SnPtO4 (space group Cmmm) was studied in MACE-MPA-0 (machine-learned potential), where its volume equals 12 Å³ per atom.